Calculated properties

formula & space group & case & method & total magnetic moment per atom [Bohr magnetons per atom] & measured \\
\hline
Mo₂PTe₂ & R-3m, No. 166 & - & PBE+D3(BJ) & 0.1 & - \\
TaVSe5 & Pm & at 4 GPa & PBEsol & 0.1 & - \\
Ni & Im-3m & - & PBEsol & 0.6 & Ni (bcc, Im-3m): saturation moment per atom 0.52 μB (film, grown on GaAs(100), thickness up to 3.5 nm) \\
VTiSi & F-43m & - & PBE & 1.1 & - \\
NiAlF₅ & C2/m, No. 12 & -1.6% biaxial strain parallel to (001) & r2SCAN & 0.0 & - \\
WVO₄ & Cmmm, No. 65 & - & r2SCAN & 0.4 & - \\
AgVTe3O12 & P2 & - & r2SCAN & 0.0 & - \\
Mn₂NiPd & Pmmm, No. 47 & in the Mn₂PtPd lattice & PBEsol & 0.0 & - \\